DFT results

With HSE06 on r²SCAN geometries, we obtain for GaAlAs2 (P-4m2) doped with silicon to 6.8×10²⁰ cm⁻³ (6.25% of the aluminum sites) (neutral dopants arranged periodically in an ordered alloy, fixed undoped r2SCAN cell, without spin-orbit interaction) (remark: not checked against measurements) an E_c(Γ) − E_CBM in the undoped host of 0.051 eV, a doping-induced shift of the Γ valley relative to the conduction band edge of -0.042 eV, an E_c(0.94 of Γ→M) − E_CBM in the undoped host of 0.254 eV and a doping-induced change in the separation from the CB minimum of the conduction valley at 0.94 along Γ→M of 0.012 eV.